{"formula": "AlMn₂Ge₂", "sg": "Cm", "xc": "r2SCAN", "total magnetic moment per atom [μB per atom]": 0.0}
{"formula": "InBiO₄", "sg": "P2/c", "xc": "r2SCAN", "total magnetic moment per atom [μB per atom]": 0.0}
{"formula": "CoMn₃Sb₅", "sg": "C2/m", "xc": "r2SCAN+rVV10", "remark": "the magnetic order is undecided", "total magnetic moment per atom [μB per atom]": 1.2}
{"formula": "CuP2O6", "sg": "C2/c", "xc": "r2SCAN", "remark": "the magnetic order is undecided", "total magnetic moment per atom [μB per atom]": 0.0}
{"formula": "WY₂BaTe₆", "sg": "P1̄", "xc": "r2SCAN", "total magnetic moment per atom [μB per atom]": 0.0}
{"formula": "Be₂Co₄Mo₃W₃C₂", "sg": "F4̄3m", "xc": "PBEsol", "total magnetic moment per atom [μB per atom]": 0.2}
{"formula": "CaBa₃GeN₄", "sg": "P1̄", "xc": "r2SCAN", "total magnetic moment per atom [μB per atom]": 0.0}
{"formula": "Cr6Ru", "sg": "P21/m", "xc": "r2SCAN", "total magnetic moment per atom [μB per atom]": 0.0}
{"formula": "Rb3Cu4F12", "sg": "Im-3m", "xc": "PBEsol", "remark": "the magnetic order is undecided", "total magnetic moment per atom [μB per atom]": 0.0}
{"formula": "AlCd₂AsS₂", "sg": "R3m", "xc": "r2SCAN+rVV10", "total magnetic moment per atom [μB per atom]": 0.0}
{"formula": "lithium barium orthosilicate", "sg": "P6₃cm", "xc": "r2SCAN", "total magnetic moment per atom [μB per atom]": 0.0}
{"formula": "iron(III) tantalate", "sg": "Cm", "xc": "r2SCAN", "total magnetic moment per atom [μB per atom]": 0.0}
{"formula": "VNa₂I₄", "sg": "I4₁/amd", "xc": "r2SCAN+U+rVV10", "total magnetic moment per atom [μB per atom]": 0.0}
{"formula": "Bi3WO7", "sg": "P1", "xc": "r2SCAN+U", "remark": "the magnetic order is undecided", "total magnetic moment per atom [μB per atom]": 0.1}
{"formula": "BeSr₂Ba₂O₅", "sg": "Pmc2₁", "xc": "r2SCAN+rVV10", "total magnetic moment per atom [μB per atom]": 0.0}
{"formula": "ZnAlN", "sg": "P3", "xc": "r2SCAN", "total magnetic moment per atom [μB per atom]": 0.0}
{"formula": "MgSr₂P₂", "sg": "Cmc2₁", "xc": "r2SCAN+rVV10", "total magnetic moment per atom [μB per atom]": 0.0}
{"formula": "MgCu₃Si₄O₁₂", "sg": "P2₁", "xc": "r2SCAN+U", "remark": "the magnetic order is undecided", "total magnetic moment per atom [μB per atom]": 0.0}
{"formula": "Zn₂Cs₂Sb₄Te₉", "sg": "C2/m", "xc": "HSEsol", "total magnetic moment per atom [μB per atom]": 0.0}
{"formula": "MnZn2P2", "sg": "P-3m1", "xc": "r2SCAN+rVV10", "total magnetic moment per atom [μB per atom]": 0.0}
{"formula": "Mn₂Y₂Te₅", "sg": "P3̄", "xc": "r2SCAN+rVV10", "total magnetic moment per atom [μB per atom]": 0.0}
{"formula": "AlNiBa₂N₃", "sg": "Pca2₁", "xc": "r2SCAN", "total magnetic moment per atom [μB per atom]": 0.0}
{"formula": "vanadium disilicide", "sg": "Fddd", "xc": "r2SCAN", "total magnetic moment per atom [μB per atom]": 0.0}
{"formula": "Ni₃MoAs₃", "sg": "Pbcm", "xc": "r2SCAN+rVV10", "total magnetic moment per atom [μB per atom]": 0.0}